DFT results

Crystal & Symmetry & System & Functional & Remark & Isotropic hyperfine coupling to arsenic-75 [MHz] & ⁷⁵As anisotropic hyperfine constant b (A∥ = a + 2b) [MHz] \\
\hline
zinc-blende GaAs & F4̄3m, No. 216 & pair made of a Ga-on-As antisite and an As-on-Ga antisite, charge -1, spin 1/2, about C3v symmetry, nucleus: As with 1 Ga at 2.49 Å and 3 As at 2.52 to 2.53 Å, part of the defect, 2.52 Å from the atom with the most spin & PBEsol on HSE06 geometries & this charge is never the stable one; the isotropic part lacks core polarization; in a test radical the isotropic part was over 25% off the all-electron value & 1544 & 34.4 \\